DFT results

Crystal & Symmetry & Functional & Bulk modulus (Reuss bound) at 300 K calculated with r²SCAN [GPa] \\
\hline
Cu1 Hf1 & P4/nmm & r2SCAN, Reuss's bound at 300 K & 130.5 \\